Calculated properties

nickel disilicide, open [11-2] step on the (111) surface, fluorite structure, unreconstructed, terrace ending in a whole Si-Ni-Si layer, one layer high, from the vicinal (375) surface with terraces 9.5 Å wide, second lowest-energy edge termination in PBEsol at midway chemical potentials, whose least coordinated atom is Si with 5 neighbours, stoichiometric | PBEsol (remark: such dipoles came out smaller than the few measured ones) | step-induced dipole moment μ per edge repeat (μ > 0 lowers the work function) -0.439 D
titanium mononitride (Fm-3m), type A step edge (close-packed, square-microfaceted) on the titanium-terminated (111) face, unreconstructed, one layer high, from the vicinal (335) surface with terraces 9.5 Å wide, lowest-energy edge termination in PBEsol at midway chemical potentials, whose least coordinated atom is N with 3 neighbours, with 1.3 more N atoms per period than the crystal and its terraces would have | r²SCAN+rVV10 on rescaled PBEsol geometries (remark: run without spin, though a magnetic state lies lower; such dipoles came out smaller than the few measured ones) | step-induced dipole moment μ per edge repeat (μ > 0 lowers the work function) 0.390 D
platinum (Fm-3m), [010]-oriented step edge on the (100) face, unreconstructed, one layer high, from the vicinal (401) surface with terraces 7.8 Å wide | LDA on rescaled PBEsol geometries (remark: such dipoles came out smaller than the few measured ones) | step-induced dipole moment μ per edge repeat (μ > 0 lowers the work function) 0.136 D
nickel (Fm-3m), [010]-oriented step edge on the (100) face, unreconstructed, one layer high, from the vicinal (701) surface with terraces 12.1 Å wide | r²SCAN+rVV10 on rescaled PBEsol geometries (remark: such dipoles came out smaller than the few measured ones) | step-induced dipole moment μ per edge repeat (μ > 0 lowers the work function) 0.245 D
rhodium metal (Fm-3m), [001]-oriented step edge on the (110) face, unreconstructed, one layer high, from the vicinal (650) surface with terraces 14.7 Å wide | RPBE on rescaled PBEsol geometries (remark: rough, as it depends on the slab's thickness; such dipoles came out smaller than the few measured ones) | step-induced dipole moment μ per edge repeat (μ > 0 lowers the work function) 0.009 D
Ir (Fm-3m), step along [1-12] on the (110) surface, unreconstructed, one layer high, from the vicinal (5 3 -1) surface with terraces 4.4 Å wide | r²SCAN+rVV10 on rescaled PBEsol geometries (remark: rough, as it depends on the slab's thickness; such dipoles came out smaller than the few measured ones) | step-induced dipole moment μ per edge repeat (μ > 0 lowers the work function) -0.064 D
WSi2, step along [1-11] on the (110) surface, C11b structure, unreconstructed, one layer high, from the vicinal (4 3 -1) surface with terraces 13.7 Å wide, third lowest-energy edge termination in PBEsol at midway chemical potentials, whose least coordinated atom is W with 5 neighbours, with 1 fewer Si atom per period than the crystal and its terraces would have | r²SCAN+rVV10 on rescaled PBEsol geometries (remark: such dipoles came out smaller than the few measured ones) | step-induced dipole moment μ per edge repeat (μ > 0 lowers the work function) 0.361 D